[HSE06] indium adatom on a free-standing trigonal-prismatic (2H) MoS₂ monolayer: lowest-energy charge state for a mid-gap Fermi level = 1 e, maximum stable defect charge q_max = 1 e, lower limit of the stable charge-state range = 0.00 e
[dielectric-dependent range-separated hybrid r²SCAN] vacancy of Mo beside an adatom of H in free-standing monolayer 2H-MoTe₂: lowest-energy charge state for a mid-gap Fermi level = 0.00 e, maximum stable defect charge q_max = 1 e, lower limit of the stable charge-state range = -1 e
[rev-vdW-DF2] gold atom replacing tungsten in a free-standing 2H-WSe₂ monolayer: lowest-energy charge state for a mid-gap Fermi level = 0.00 e
[dielectric-dependent range-separated hybrid r²SCAN] Al_B in free-standing monolayer h-BN: lowest-energy charge state for a mid-gap Fermi level = 0.00 e, maximum stable defect charge q_max = 0.00 e, lower limit of the stable charge-state range = -1 e
[r²SCAN+rVV10] Zn substitutional at the Sn site of freestanding single-layer 1T-SnS₂ (remark: a further charge may be stable): lowest-energy charge state for a mid-gap Fermi level = 0.00 e
[rev-vdW-DF2] Cd_Ga defect in a free-standing GaS monolayer: lowest-energy charge state for a mid-gap Fermi level = -1 e
[HSE06] bromine adatom on a free-standing trigonal-prismatic (2H) WS₂ monolayer (remark: a charge is only barely stable): lowest-energy charge state for a mid-gap Fermi level = 0.00 e, maximum stable defect charge q_max = 1 e, lower limit of the stable charge-state range = -1 e
[HSE06] rhodium atom replacing molybdenum in a free-standing 2H-MoSe₂ monolayer: lowest-energy charge state for a mid-gap Fermi level = 0.00 e, maximum stable defect charge q_max = 1 e, lower limit of the stable charge-state range = -1 e
[dielectric-dependent range-separated hybrid r²SCAN] Hf_Ti defect in a free-standing TiS₃ monolayer: lowest-energy charge state for a mid-gap Fermi level = 0.00 e, exclusively stable charge state = 0.00 e
[HSE06] 1T-PtSe₂ (monolayer, free-standing), defect: Pd adatom: lowest-energy charge state for a mid-gap Fermi level = 0.00 e, maximum stable defect charge q_max = 1 e, lower limit of the stable charge-state range = 0.00 e
[HSE06] V_Se point defect in a suspended InSe monolayer (remark: a charge is only barely stable): lowest-energy charge state for a mid-gap Fermi level = 0.00 e, maximum stable defect charge q_max = 2 e, lower limit of the stable charge-state range = -1 e
[r²SCAN+rVV10] C_Se in free-standing monolayer Janus 2H-MoSSe: lowest-energy charge state for a mid-gap Fermi level = 0.00 e
[rev-vdW-DF2] Cl substitutional at the S site of freestanding single-layer 1T-HfS₂: lowest-energy charge state for a mid-gap Fermi level = 1 e
[rev-vdW-DF2] 1T-ZrS₂ (monolayer, free-standing), defect: F adatom: lowest-energy charge state for a mid-gap Fermi level = -1 e
[dielectric-dependent range-separated hybrid r²SCAN] Cl_Se defect in a free-standing GaSe monolayer: lowest-energy charge state for a mid-gap Fermi level = 1 e, maximum stable defect charge q_max = 1 e, lower limit of the stable charge-state range = -1 e
[r²SCAN+rVV10] substitutional P on the Se site in a freestanding puckered GeSe monolayer: lowest-energy charge state for a mid-gap Fermi level = -1 e